Computed values

r²SCAN gives the recoil ejection of SiF from the surface of 2×1 reconstructed (100) face of silicon with one OH and one hydrogen per dimer in a same-side arrangement along the row, after 3.4 OH groups per square nanometer are swapped for fluorine (whole SiF group kicked along the outward surface normal, 3 Si–Si bonds to the surface, group's Si atom 1.51 Å below the topmost atom, 1.18 nm² cell, 0 K) a pre-kick average length of its Si-Si surface bonds of 2.37 Å, an intra-group Si-F bond length in the unkicked structure of 1.62 Å and a sum of Bader charges over the group's atoms prior to recoil of -0.08 e.